Computed values

formula & symmetry & case & method & remark & result \\
\hline
Ti-doped ZnO (P63mc, 2.08% of Zn sites substituted, 8.8×10²⁰ cm⁻³) & - & periodic charge-neutral doping, pristine r2SCAN lattice constants, SOC not included & DFT-r2SCAN & the same calculation in HSE06 missed its lab check & calculated band-gap change ΔEg for jellium electron doping of the pure host to the same carrier concentration -0.037 eV; shift of the absorption edge to higher energy in the dopant-free host with the same number of extra electrons in jellium 1.621 eV; electron optical mass in the jellium-doped pure host at equal carrier density 0.522 mₑ; unscreened plasma frequency of the undoped host with the same number of electrons in a jellium background 2.16 eV \\
InGaZnO₄ in a low-density amorphous state at 5.24 g/cm³ & - & O atom (neighbours Ga at 1.85 Å (which has 4 O), In at 2.07 Å (5 O), Zn at 2.07 Å (5 O)), defect-free quenched configuration #2, spectral broadening 1 eV, measured ZnO peak used as the energy calibration standard & r2SCAN with half a core hole & such values missed their lab check; a learned potential made the glass & O K-edge absorption onset at a cross section of 0.25 Mb 531.76 eV; centroid energy of the O K-edge absorption spectrum between 528 and 548 eV 538.77 eV; oxygen K-shell absorption peak energy Ep (only peak) 535.0 eV \\
α-PbO₂-type (TiO₂)_16 cell with 2 × Sc_Ti and 1 × V_O & - & most favorable arrangement found, no external stress & HSE06 on r2SCAN+rVV10 geometries & the same calculation in r2SCAN+rVV10 missed its lab check; the rutile cell can't hold a distortion that may lower it; these methods wrongly put other TiO2 phases below rutile; the α-PbO2-type cell's phonons weren't tested & total energy with respect to the rutile phase 23.6 meV per formula unit \\
B1 tantalum monocarbide & - & Ga incorporated on the Ta sublattice (Ga_{Ta}) & RPBE & not checked against measurements & defect relaxation volume -0.4 Å³; slope of the defect formation energy versus biaxial strain in the (001) plane (tensile positive) 13 meV/%; strain derivative of the defect formation energy under uniaxial tension along [100] 5 meV/% \\
reaction Ti(N(CH3)2)2Cl2* → Ti(N(CH3)2)Cl2* + N(CH3)2* on Si-terminated C54-TiSi2(111) precovered with 17.6 Si per nm² & - & A = 1.36 nm² & harmonic transition-state theory on optB88-vdW//rev-vdW-DF2 & the same calculation in rev-vdW-DF2 missed its lab check on clean surfaces' barriers; the surface itself rearranges; the layer rearranges into a lower form than its reference; the layer has a lower arrangement that the search missed; the saddle has no imaginary mode on a rigid slab; counts from the reactant's rearranged layer; the search may have missed a lower arrangement of the layer; DFT didn't follow the whole path & log10(kf/s⁻¹) at 200 °C 10.7; log10(kf/s⁻¹) at 300 °C 10.9; log10(kf/s⁻¹) at 400 °C 11.0; log10 of the backward rate constant in site⁻¹ s⁻¹ at 300 °C and unit coverages -1.7 \\
an isolated pair of neutral S and Te atoms & - & lowest electronic state found, relative to the separate atoms & scalar-relativistic PBE0 & not checked against measurements & interaction energy ΔE_int at 1.3 Å 42.65 eV; interaction energy ΔE_int at 1.4 Å 26.86 eV; interaction energy ΔE_int at 1.5 Å 15.87 eV; interaction energy ΔE_int at 1.6 Å 8.390 eV; interaction energy ΔE_int at 1.8 Å 0.213 eV; interaction energy ΔE_int at 2 Å -2.918 eV \\
reaction Mo((CH3)3CN)2(N(CH3)2)2* → Mo(CH3C(CH2)(CH3)N)((CH3)3CN)(N(CH3)2)2* + H* on Si-terminated Mo3Si(110) & - & - & r2SCAN+rVV10//rev-vdW-DF2 & this method puts whole depositions too far uphill & ΔrE for separately adsorbed species -0.15 eV \\
clean TiN (100) facet & - & reaction [C2H5O]* + HfCl4 → Cl* + [C2H5O]HfCl3 at a full inhibitor layer of ethanol (bound by EtOH → C2H5O* + ½ H2; 6.7 per nm²), less one molecule per cell,, surface cell area 1.78 nm², p = 10 Pa & transition-state theory on r2SCAN+rVV10 & not checked against measurements; from a constrained structure, not a true saddle; in the adsorbed product the ligand only bridges to the surface; the constraint may raise the top; the products lie above the transition state; with estimated vibrations & log10 of the net rate per site in s⁻¹ at 150 °C, for this reaction in the absence of competing ones 2.9; log10 of the net rate per site in s⁻¹ at 250 °C, for this reaction in the absence of competing ones 2.4; log10 of the net rate per site in s⁻¹ at 350 °C, for this reaction in the absence of competing ones 2.0 \\
reaction of Ga(CH₃)₃ with Si₂H₆ to form Ga(SiH₃)(CH₃)₂ and SiH₃CH₃ in the gas phase & - & - & PBE0-D3(BJ)//ωB97X-D3(BJ) & not checked against measurements & 298 K reaction enthalpy -21.0 kJ mol⁻¹ \\
Ge(110) surface with all other sites capped by H & - & band of the twist of SiH2 bonded to Ge and Si (mixed with the rock of SiH3 bonded to Si; one mode per cell) at the reacting site after the step Si2H6(g) → Si2H5* + H* (at two bonded surface atoms (bare Ge and bare Ge)), simulation cell of 1.4 nm² & rev-vdW-DF2 & not checked against measurements; the product may have lower forms & absolute IR intensity A per cell (E-field perpendicular to the surface) 1.1 km/mol \\
atomic O adsorbed on α-cristobalite SiO2(101) with 2.4 OSiMe3 and 2.4 OH per nm² & - & at an adsorbate coverage of 0.61 per square nanometre & CCSD(T)-corrected RPA+rSE//r2SCAN+rVV10 & not checked against measurements; distant slab atoms move, so it may depend on the cell's size; one of several forms of this termination; at best metastable, as a reacted form is lower in r2SCAN+rVV10; a bond of the surface opens & Ead (negative values indicate attraction to the surface) -1.35 eV \\
Ru(acac)3 adsorbed on hydroxylated monoclinic HfO2(-111), with 2.3 terminal OH and 2.3 bridging OH per nm² & - & non-dissociative adsorption, θ = 0.57 nm⁻² & RPBE-D3//r2SCAN+rVV10 & not checked against measurements; partly dissociated, with a bond stretched by over 18% & Ead (negative values indicate attraction to the surface) -1.71 eV \\
hydroxylated beta-Ga₂O₃ (010) surface with 5.8 terminal and 5.8 bridging OH groups per square nanometre & - & reaction (O)2GaMe* + H2O → (O)2Ga(OH)* + CH4 (co-reactant's ligand exchange; following O-H* + GaMe3 → O-GaMe2* + CH4 and then O-H* + O-GaMe2* → (O)2GaMe* + CH4; the grafted Ga is bonded to two O and two OH of the surface), surface supercell of 1.37 nm² & rev-vdW-DF2//r2SCAN+rVV10 & not checked against measurements & adsorption energy prior to reaction, negative for binding -1.00 eV; reaction energy from separated reactants to separated products -0.40 eV; overall reaction energy at the best site found, separated reactants to separated products -0.74 eV; ΔE_rxn from the separated reactants to the adsorbed products, prior to desorption -0.60 eV; desorption energy of the gaseous product 0.20 eV \\
isolated neutral Ne–Rb diatomic system & - & lowest-energy state found, zero impact parameter, as a function of c.m. collision energy & scalar-relativistic r2SCAN & not checked against measurements & closest-approach distance at 1000 eV 0.4567 angstrom; closest-approach distance at 3000 eV 0.2984 angstrom \\
non-crystalline In–Ga–Zn oxide with [In]:[Ga]:[Zn] = 3:2:1 & - & O atom (neighbours Ga at 1.92 Å (which has 3 O), In at 2.13 Å (6 O), In at 2.16 Å (5 O); 3.0 Å from the defect) at an O vacancy (charge 0; the missing O was bonded to 3 In and 1 Ga; nearest metals Ga at 1.4 Å, In at 1.8 Å, In at 2.3 Å, In at 2.9 Å and Ga at 3.7 Å) & DFT-r2SCAN & not checked against measurements; a learned potential made the glass; the structure isn't a minimum in HSE06; with the core hole its sign may differ & initial-state oxygen 1s core-electron binding energy minus its mean value in the film without defects 0.05 eV; initial-state chemical shift of the O 1s XPS binding energy from the same atom's defect-free value -0.37 eV \\
Si2ON2 & Cmc21 & interstitial Co & DFT-HSE06 & - & shortest Co–O separation, defect charge +2 2.11 angstrom; shortest Co–O separation, defect charge +1 2.13 angstrom; shortest Co–N separation, defect charge -1 2.05 angstrom; shortest Co–N separation, defect charge -2 1.97 angstrom; shortest Co–N separation, defect charge -3 1.96 angstrom \\
brookite TiO₂ alloyed with Te on the Ti sublattice (3 Te per 8 formula units) & - & one SQS supercell, lattice and ions fully relaxed & DFT (LDA) & the same calculation in r2SCAN+rVV10 missed its lab check; these methods wrongly put other TiO2 phases below rutile; the brookite cell's phonons weren't tested & total energy with respect to the rutile phase -64.9 meV per formula unit \\
gas-phase dissociative ionization e⁻ + MoCp(NO) → MoCp⁺ + NO + 2 e⁻ & - & - & ωB97M-V//ωB97X-D3(BJ) & not checked against measurements; a ground state's spin is unsure; spin-contaminated & thermodynamic threshold energy at 0 K 8.87 eV \\
C49 zirconium disilicide & - & - & LAK & not checked against measurements & Fermi surface area (both spin channels included) 12.6 Å⁻²; ⟨vF⟩ 7.04 ×10⁵ m/s; density of states at the Fermi level 0.198 states/(eV atom) \\
gaseous VO(OiPr)2 & - & name: diisopropoxooxovanadium & ωB97M-V//ωB97X-D3(BJ) & not checked against measurements & IE_v 8.34 eV; adiabatic IP 7.97 eV; VEA 0.87 eV; adiabatic electron affinity (EA_a) 1.35 eV; first VDE of the corresponding monoanion 1.90 eV \\
gas-phase dissociation MoO2Cl(OMe)⁺ → MoO2Cl + OCH3⁺ (rearranged) & - & - & ωB97M-V//ωB97X-D3(BJ) & not checked against measurements & dissociation energy at 0 K 0.47 eV \\
wurtzite CdS, 180° domain wall, (101̄0) wall plane & - & m-plane IDB*, -3% basal-plane biaxial strain & DFT-r2SCAN & not checked against measurements & domain wall energy density 129 mJ/m²; energy barrier for domain-wall motion by one step, per unit area 236.7 mJ/m²; polarization change across the domain wall 117.2 μC/cm2 \\
isolated neutral P–Mo diatomic system & - & state: lowest found, ratio: interaction energy / unscreened nuclear repulsion energy & scalar-relativistic r2SCAN & not checked against measurements & screening function χ at an internuclear separation of 0.5 Å 0.0654; screening function χ at an internuclear separation of 0.6 Å 0.0448; screening function χ at an internuclear separation of 0.7 Å 0.0322; screening function χ at an internuclear separation of 0.8 Å 0.0235; screening function χ at an internuclear separation of 0.9 Å 0.0169; screening function χ at an internuclear separation of 1 Å 0.0119 \\
aqueous Si(OH)₃-OSi(OH)₃ + HF₂⁻ reaction (Si–O cleavage, SiO₂ cluster model) & - & 1 further explicit water, etchant at 1 mol/L, associative path & PBE0-D3(BJ)/SMD//B3LYP-D4 & this method missed its lab check; with so few waters the separated reactants lie too high, so the etchant seems too reactive & Gibbs free energy of association of the separated reactants into the reactant complex at 25 °C -13.9 kJ mol⁻¹; Gibbs free energy change at 25 °C from the separated reactants to transition state 1 (Si-F bond-forming step) 30.4 kJ mol⁻¹; free energy of the adduct intermediate relative to the isolated reactants at 25 °C 16.4 kJ mol⁻¹; Gibbs free energy of TS2 (Si–O bond cleavage with H transfer) relative to the separated reactants at 25 °C 30.7 kJ mol⁻¹; G_rel of the product complex (25 °C, reference: infinitely separated reactants) -5.6 kJ mol⁻¹ \\